{"formula": "N2H4 adsorbed on Ru(10-15) precovered with 1.2 dmpd per nm²", "case": "1.69 nm² cell, dmpd: 2,4-dimethylpentadienyl", "xc": "optB88-vdW//rev-vdW-DF2", "remark": "the same calculation in rev-vdW-DF2 missed its lab check on clean surfaces; the clean surface's cell may differ in width", "adsorption energy penalty vs. the clean surface (positive = weaker binding) [eV]": 0.30}